Computed values

Task: estimate the r2SCAN result for Cs2YF5 (P4/mmm).
Answer: DOS effective mass md* of the conduction band 0.57 m0, electron effective density of states (Nc) at 300 K 1.1e+19 per cm³, spacing of the two lowest CBs 1.20 eV, hole mass 29 m0, density-of-states mass md* for holes 28 m0 and Nv at 300 K 3.7e+21 per cm³

Task: estimate the r2SCAN+rVV10 result for monoclinic SrPtAuBi₂ (P2₁/m).
Answer: electronic density of states N(EF) with SO coupling 0.31 per eV per atom

Task: estimate the r2SCAN result for half-Heusler TiCoAs (F-43m).
Answer: elastic tensor component C11 306 GPa, elastic tensor component C12 113 GPa and elastic tensor component C44 103 GPa

Task: estimate the HSE06 result for monoclinic Na₂BaThF₈ (C2).
Answer: calculated band gap Eg 8.9 eV

Task: estimate the HSE06 result for triclinic (NH₄)₂Nd₂(CO₃)(C₂O₄)₃·2H₂O (P-1) (remark: 4f levels left out).
Answer: calculated band gap Eg 5.1 eV

Task: estimate the r2SCAN result for cubic Mn₂PdS₄ (Fd-3m).
Answer: 3d-projected local density of states at the Fermi level per eV per manganese atom 0.27, 4d-projected local density of states at the Fermi level per eV per palladium atom 0.43 and 3p-projected local density of states at the Fermi level per eV per sulfur atom 0.28

Task: estimate the r2SCAN+rVV10 result for triclinic C₁₅H₁₂N₄O₄S (P-1).
Answer: effective mass of holes at 25° to the bc-plane normal 21 m0 and hole eff. mass (7° from [1−10]) 40 m0

Task: estimate the r2SCAN+rVV10 result for tetragonal InGa₂Te₄ (I-42m).
Answer: formation energy from the elements -0.3 eV/atom

Q: What does r2SCAN give for Rb2PbHgO4 (C2)?
A: The minimum Pb–O interatomic distance is 2.02 Å, the minimum Hg–O interatomic distance is 2.06 Å and the minimum Rb–O interatomic distance is 2.80 Å.

Q: What does r2SCAN+rVV10 give for monoclinic TlAcGeS₄ (P2₁/m)?
A: The DOS effective mass md* of the conduction band is 0.60 m0, the electron effective density of states (Nc) at 300 K is 1.2e+19 per cm³, the spacing of the two lowest CBs is 0.71 eV, the hole mass is 0.80 m0, the density-of-states mass md* for holes is 2.6 m0 and the Nv at 300 K is 1.1e+20 per cm³.

Q: What does r2SCAN+rVV10 give for orthorhombic Ba₅Se₄Br (Immm)?
A: The minimum Ba–Se interatomic distance is 3.20 Å and the minimum Ba–Br interatomic distance is 3.29 Å.

Q: What does r2SCAN give for orthorhombic Ba₃Zn₂In₃ (Cmcm)?
A: The absorption cross section per unit volume of a small sphere in water from 400 to 700 nm is 17 μm²/μm³ and the absorption cross section per unit volume of a small sphere in water from 700 to 1350 nm is 6.4 μm²/μm³.

Task: estimate the r2SCAN + spin-orbit coupling result for monoclinic K₂AcSbTe₄ (P2/m).
Answer: spin splitting of the valence band 0.00 meV, valence-band spin-splitting constant 0.00 eV Å, spin-orbit-induced spin splitting in the conduction band 0.00 meV and conduction-band spin-splitting constant α 0.00 eV Å

Q: What does r2SCAN give for NiPt4Cu (P4/mmm)?
A: The electronic density of states N(EF) with SO coupling is 0.75 per eV per atom and the cohesion energy calculated with SO coupling is 4.95 eV/atom.

Task: estimate the r2SCAN result for rhombohedral Sc₂Zn₁₆In (R3m).
Answer: CIE L* 82, colour parameter a* 0.00, yellowness (b*) -5 and C*ab 5

Q: What does r2SCAN give for trigonal Rb₂LiAlH₆ (P-3m1)?
A: The conduction-band effective mass parallel to the ab plane is 0.44 m0 and the electron m* (∥ c) is 0.51 m0.